First-principles data

Crystal	Case	Theory	Remark	Core-level In 3d binding-energy shift (relative to its element's mean in the defect-free film, highest of 5 sites where that is In) [eV]	Scatter (1σ) of the core-level In 3d binding-energy shift (over 5 sites where that is In) [eV]
amorphous InGaZnO4 cooled from the melt at 3 K/ps	nearest metal to an H on metal at an O vacancy holding two H (charge 0)	LAK ΔSCF on r²SCAN geometries	not checked against measurements; a learned potential made the glass; some sites include a lasting rearrangement of the glass	0.48	0.30